Computed values

Crystal & Symmetry & System & Theory & Remark & Result \\
\hline
α-quartz SiO2 & P3221 & C on O's site, charge -1, spin 1/2, about C1 symmetry, nucleus: Si with 3 O at 1.65 to 1.66 Å and 1 C at 1.74 Å, 1.74 Å from the atom with the most spin & DFT-HSE06 & - & atomic spin population (Voronoi partitioning) 0.042 electrons; spin-up minus spin-down s occupation in the atom's PAW sphere -0.005 electrons; p-orbital spin population in the atom's PAW sphere 0.003 electrons; d contribution to the site's PAW-sphere spin magnetisation 0.015 electrons \\
β-Si$_{3}$N$_{4}$ & - & manganese on the silicon site, charge -2, spin 5/2, about Cs symmetry, nucleus: Si with 4 N at 1.65 to 1.76 Å, 3.04 Å from the atom with the most spin, mean of 2 alike & DFT-HSE06 & - & atomic spin population (Voronoi partitioning) 0.014 electrons; spin-up minus spin-down s occupation in the atom's PAW sphere 0.002 electrons; p-orbital spin population in the atom's PAW sphere 0.004 electrons; d contribution to the site's PAW-sphere spin magnetisation 0.004 electrons \\
diamond cubic Si & Fd-3m & interstitial Re, charge 0, spin 1/2, about D2 symmetry, nucleus: Si with 4 Si at 2.35 to 2.39 Å and 1 Re at 2.72 Å, 2.72 Å from the atom with the most spin, mean of 2 alike, the higher in isotropic coupling's size of 2 such & r2SCAN on HSE06 geometries & sensitive to the k-mesh & atomic spin population (Voronoi partitioning) 0.005 electrons \\
monoclinic HfO$_{2}$ & - & carbon at an interstitial site, charge -1, spin 1/2, about C1 symmetry, nucleus: Hf with 7 O at 2.11 to 2.31 Å and 1 C at 2.17 Å, 2.17 Å from the atom with the most spin & DD-PBE0 on HSE06 geometries & this charge is never the stable one & atomic spin population (Voronoi partitioning) 0.022 electrons \\